{"formula": "bare TiN(100)", "case": "tris(acetylacetonato)rhodium adsorbed, 1.78 nm² cell", "xc": "r2SCAN+rVV10", "remark": "crowded by its periodic images; the adsorbed molecule has a nearly broken bond", "closest Rh···Ti contact, Rh of the molecule to Ti of the surface [Å]": 2.45, "closest O···Ti contact, O of the molecule to Ti of the surface [Å]": 1.94, "relative lengthening of the molecule's most elongated Rh-O bond upon adsorption [%]": 117, "net QTAIM (Bader) charge of the adsorbed species [e]": -1.85}